Within r2SCAN meta-GGA, Sn-119 Moessbauer spectrometry of orthorhombic Cs3AuSn4 (Pmmn, orthorhombic) is found to have a mean isomer shift against CaSnO3 or SnO2 of 2.31 mm/s.

trigonal Fe3Co4Ge2 (P-3m1, trigonal) was studied in r2SCAN meta-GGA, where its volume equals 12 Å³/atom.